AlGa2N2P (space group P3m1) / DFT-LDA / density of states within about 0.2 eV of the Fermi energy: 0.059 states/eV per atom
Ga4NP2Sb (space group Pm) / optPBE-vdW / density of states within about 0.2 eV of the Fermi energy: 0.156 states/eV per atom
FePd (space group Pmma) / WC / density of states within about 0.2 eV of the Fermi energy: 0.923 states/eV per atom / avg. Fermi velocity v_F: 3.083 10⁵ m/s / spin polarization near the Fermi level: -72.82 % / largest on-site spin moment: 2.963 Bohr magnetons [experiment: FePd (CuAuI type, P4/mmm): ordered moment 2.85 μB (for Fe)]
ZrSi2 (space group Cmcm), +2% biaxial strain in the (010) plane, other dimensions held / MVS / density of states within about 0.2 eV of the Fermi energy: 0.228 states/eV per atom
Y3Si7 (space group Cmmm) / r²SCAN / density of states within about 0.2 eV of the Fermi energy: 0.304 states/eV per atom
Ba2FePbO6 (space group Fm-3m), under an applied pressure of 12 GPa / DFT-LDA (remark: not the ground state) / density of states within about 0.2 eV of the Fermi energy: 0.405 states/eV per atom / spin polarization near the Fermi level: -76.77 % / largest on-site spin moment: 2.540 Bohr magnetons
Sc3Au2In (space group P4/mmm) / GGA-PBEsol / density of states within about 0.2 eV of the Fermi energy: 0.779 states/eV per atom / Hill shear modulus: 35.40 GPa / Hill-averaged Young's modulus: 94.77 GPa / single-crystal elastic constant C11: 126.9 GPa / single-crystal elastic constant C12: 84.98 GPa / single-crystal elastic constant C13: 86.83 GPa
TaPt7 (space group Fm-3m) / HSE / density of states within about 0.2 eV of the Fermi energy: 0.726 states/eV per atom
YScSb (space group I4/mmm) / GGA-PBEsol / density of states within about 0.2 eV of the Fermi energy: 1.377 states/eV per atom / Hill shear modulus: 42.28 GPa / Hill-averaged Young's modulus: 106.9 GPa / single-crystal elastic constant C11: 110.2 GPa / single-crystal elastic constant C12: 54.22 GPa / single-crystal elastic constant C13: 51.69 GPa
MnFe5Cd4 (space group P4/mmm) / OFR2 / density of states within about 0.2 eV of the Fermi energy: 0.741 states/eV per atom / spin polarization near the Fermi level: -23.43 % / largest on-site spin moment: 2.675 Bohr magnetons
W3Pd2 (space group I4/mmm), ε_biax = +3% in the (110) plane / GGA-PBEsol / density of states within about 0.2 eV of the Fermi energy: 0.765 states/eV per atom / average in-plane stress (σ_xx + σ_yy)/2 (tensile > 0): 2.790 GPa
AuCuO2 (space group R-3m) / SCAN / density of states within about 0.2 eV of the Fermi energy: 0.454 states/eV per atom / avg. Fermi velocity v_F: 3.495 10⁵ m/s
LuPd3B (space group Pm-3m) / HISS / density of states within about 0.2 eV of the Fermi energy: 0.404 states/eV per atom
TaW6Ti (space group P4/mmm) / GGA-PBEsol / density of states within about 0.2 eV of the Fermi energy: 0.541 states/eV per atom / Hill shear modulus: 111.3 GPa / Hill-averaged Young's modulus: 294.8 GPa / single-crystal elastic constant C11: 428.1 GPa / single-crystal elastic constant C12: 219.6 GPa / single-crystal elastic constant C13: 195.5 GPa
Ni2PtAl3 (space group Cmmm), lattice fixed to that of Ru2PtAl3 / GGA-PBEsol / density of states within about 0.2 eV of the Fermi energy: 0.413 states/eV per atom
CaVIrGe2 (space group I-4m2) / DFT-LDA / density of states within about 0.2 eV of the Fermi energy: 0.818 states/eV per atom / spin polarization near the Fermi level: 52.13 % / largest on-site spin moment: 0.501 Bohr magnetons / MAE (positive for easy axis): 0.053 meV per atom / magnetocrystalline anisotropy constant K (K > 0 for an easy axis): 0.496 MJ/m³ / atomic orbital magnetic moment (most magnetic element): 0.031 Bohr magnetons
VNiGe (space group P-62m) / r²SCAN / density of states within about 0.2 eV of the Fermi energy: 0.508 states/eV per atom / spin polarization near the Fermi level: -0.77 % / largest on-site spin moment: 1.536 Bohr magnetons / relative energy E_rel (reference: Pnma structure): -35.00 meV per atom
Zr3Ru3GeSi2 (space group P-62m) / GGA-PBEsol / density of states within about 0.2 eV of the Fermi energy: 0.472 states/eV per atom / Hill shear modulus: 102.1 GPa / Hill-averaged Young's modulus: 262.5 GPa / single-crystal elastic constant C11: 339.4 GPa / single-crystal elastic constant C12: 124.1 GPa / single-crystal elastic constant C13: 157.2 GPa
La2Cu4P3 (space group I-4m2), lattice fixed to that of La2Pd4P3 / optB86b-vdW / density of states within about 0.2 eV of the Fermi energy: 0.528 states/eV per atom
Nb4Ni3Rh (space group Pmmm) / GGA-PBEsol / density of states within about 0.2 eV of the Fermi energy: 0.873 states/eV per atom / Hill shear modulus: 64.19 GPa / Hill-averaged Young's modulus: 175.4 GPa / isotropic Poisson ratio (VRH): 0.366 / longitudinal acoustic velocity (polycrystalline average): 5.645 km/s / transverse wave speed c_T in a polycrystalline solid: 2.596 km/s
HfTi2Cr2N5 (space group R3m), ε_biax = +1.6% in the (0001) plane / r2SCAN+rVV10 / density of states within about 0.2 eV of the Fermi energy: 0.261 states/eV per atom / spin polarization near the Fermi level: -12.70 % / largest on-site spin moment: 2.537 Bohr magnetons
RhBi2 (space group C2/m) / TM / density of states within about 0.2 eV of the Fermi energy: 0.564 states/eV per atom
Ga3PBiSb (space group P3m1) / r²SCAN / density of states within about 0.2 eV of the Fermi energy: 0.080 states/eV per atom
CuAu2Sn4 (space group R-3m) / HSE / density of states within about 0.2 eV of the Fermi energy: 0.362 states/eV per atom